1. Sn<sub>3</sub>In<sub>2</sub>Cd<sub>2</sub>Sr<sub>8</sub>Si (Fmm2, No. 42): DFT (r2SCAN) mean nearest-neighbour (NN) distance of tin for a coordination number of 2 2.952 Å
2. (001)-oriented Al<sub>2</sub>CoY surface (Cmcm, No. 63), t<sub>film</sub> = 14.0 Å: DFT (r2SCAN) WF 4.04 eV